Compound & Symmetry & System & Functional & Result \\
\hline
cuprite-type silver oxide & - & (221)-oriented surface, terminated by half a layer of Ag over O & r²SCAN & tensile surface stress averaged over directions 0.8 N/m \\
ZrRhGa & P-62m & (11-20)-oriented surface, terminated by 2 Ga over 3 Rh & r²SCAN & work function 4.28 eV \\